Computed values

Compound & Space group & System & Functional & Remark & Hf-177 isotropic HFCC [MHz] & ¹⁷⁷Hf anisotropic hyperfine parameter b (A∥ = a + 2b) [MHz] \\
\hline
monoclinic HfO$_{2}$ & No. 14 & O$_\text{i}$-Zr$_\text{Hf}$ pair, charge -1, spin 1/2, about C1 symmetry, nucleus: Hf with 8 O at 2.05 to 2.32 Å, 2.18 Å from the atom with the most spin & r2SCAN on HSE06 geometries & this charge is never the stable one; the isotropic part lacks core polarization & -19.4 & -0.64 \\
ordered Hf$_{0.5}$Zr$_{0.5}$O$_{2}$ & No. 7 & Sr$_\text{Hf}$-Sr$_\text{Hf}$ pair, polar orthorhombic phase, Hf and Zr in alternate (001) planes, charge -1, spin 1/2, about C1 symmetry, nucleus: Hf with 7 O at 2.04 to 2.28 Å, 3.11 Å from the atom with the most spin & HSE06 & this charge is never the stable one; the isotropic part lacks core polarization & -5.24 & -0.26 \\